Simulation summary

r²SCAN+rVV10 run on La4Pt2I (space group R-3m) finished: barrier height for layer gliding = 16.00 meV/Å^2, sliding energy barrier (higher value if there are two interlayer gaps) = 16.00 meV/Å^2